9R-zinc sulfide, (11$\bar{2}$0) face, 5.6 Å thick film
functional: HSE06 hybrid DFT
electron affinity: 2.93 eV
observed: ZnS (phase not stated): electron affinity = 3.9 eV (300 K)

tetragonal ordered Ga$_{0.2}$Al$_{0.8}$As [#82], (100) face, 9.0 Å thick film
functional: r2SCAN meta-GGA
electron affinity: 4.38 eV

tetragonal RbCuTe [#129], (100) face, 9.4 Å thick film
functional: DFT (PBEsol)
electron affinity: 2.28 eV

trigonal YScInN$_3$ [#156], (11$\bar{2}$0) face, 10.0 Å thick film
functional: r2SCAN meta-GGA
electron affinity: 2.49 eV

orthorhombic K$_2$AgTaS$_4$ [#70], (010) face, 13.5 Å thick film
functional: DFT (PBE)
electron affinity: 3.04 eV

rhombohedral AlBAs$_2$ [#160], (11$\bar{2}$0) face, 5.5 Å thick film
functional: DFT (PBE)
electron affinity: 3.80 eV

wurtzite aluminum arsenide, (10$\bar{1}$0) face, 17.4 Å thick film
functional: revPBE
electron affinity: 3.53 eV
observed: AlAs (F-43m): electron affinity = 3.5 eV (300 K)

monoclinic HfWO$_4$ [#14], (001) face, 10.2 Å thick film
functional: DFT (PBEsol)
electron affinity: 3.81 eV

rock-salt NaF [Fm-3m], (001) surface, 7.0 Å film
functional: DFT (PBEsol)
electron affinity: 1.01 eV

tetragonal ordered K$_{0.5}$Na$_{0.5}$H [#123], (110) face, 15.4 Å thick film
functional: optB88-vdW
electron affinity: 0.95 eV

half-Heusler ScNiSb [#216], (110) face, 14.9 Å thick film
functional: DFT-LDA
electron affinity: 3.72 eV

NaLuO2 [I41/amd], (001) surface, 5.0 Å film
functional: DFT (PBE)
electron affinity: 1.72 eV